Computed values

crystal & symmetry & case & theory & near-Fermi-level density of states (DOS, window half-width ≈ 0.2 eV) [states/eV per atom] & energy relative to the unstrained structure [meV per atom] & uniaxial stress (tension positive) [GPa] \\
\hline
Ti6O & P-31m & +1% uniaxial strain along [0001] & DFT-PBEsol & 0.766 & 1.151 & 2.281 \\